First-principles data

* YGa2AlN4 [Pm], +1.6% biaxial strain in the (001) plane: PET-OMAD-S (machine-learned potential) energy relative to the unstrained cell 4.849 meV/atom, mean in-plane stress, positive in tension 3.750 GPa